Computed values

crystal & space group & case & functional & remark & result & experiment \\
\hline
PbMo2O8 & I-4 & - & r²SCAN+U & - & K0 78 GPa & - \\
Ca3Ni2O6 & R-3c & - & r²SCAN+U+rVV10 & - & shear modulus G 85 GPa; Young's modulus E 214 GPa & - \\
CoNi2(015) surface & Immm & - & r2SCAN & - & γ_surf 2.47 J/m^2 & - \\
Mg2SnSe4 & Cmmm & - & r²SCAN+rVV10 & - & average volume per atom 23.3 Å³/atom & - \\
Ba7Sr6Hg(O2)14 & P-1 & - & DD-r²SCANH with spin-orbit coupling & - & computed band gap Eg 4.73 eV & - \\
LaInSe(001) surface & P4/nmm & - & r²SCAN+rVV10 & - & γ_surf 0.62 J/m^2 & - \\
CuInSe2 & P2/m & - & r²SCAN+rVV10 & - & heat of formation -0.46 eV per atom & CuInSe2 (I-42d): formation enthalpy -200 kJ/mol, or -0.52 eV/atom \\
Ba32Y15IrO48F16 & Cm & - & HSE06 & - & computed band gap Eg 3.36 eV & - \\
BeIn15As15Se & Cm & - & HSEsol & - & energy above the convex hull of competing phases 29 meV atom⁻¹ & - \\
CuAsTe & Pnma & - & r²SCAN+rVV10 & - & D_calc 6.06 g cm⁻³; energy above the convex hull of competing phases -1 meV atom⁻¹; cohesive energy Ec 3.28 eV per atom; N(EF) 0.19 per eV per atom & - \\
PtIn & C2/m & - & r2SCAN & - & shear modulus G 46 GPa; Young's modulus E 123 GPa & - \\
Na2Si6O13 & Aea2 & - & HSE06 & - & computed minimum direct energy gap 6.78 eV & - \\
Cs2La4Th2Ge5Se7 & P1 & - & r2SCAN & - & average volume per atom 32.5 Å³/atom & - \\
CrB-type YSi(010) surface & Cmcm & - & r2SCAN & on (010), next to Si and Y & Ea(H2(g) dissociative adsorption, r2SCAN) 0.24 eV; r²SCAN barrier height ΔE‡ for dissociating adsorbed H2 0.41 eV; ETS for H2 dissociation in r2SCAN 0.24 eV; r2SCAN dissociative adsorption energy of H2 (adjacent fragments) -0.30 eV & - \\
BiSn5Se6 & P-1 & - & rev-vdW-DF2 & - & heat of formation -0.41 eV per atom & - \\
Ni2Al2Si(01-11) surface & P-3m1 & spin-restricted & r2SCAN & - & γ_surf 1.59 J/m^2 & - \\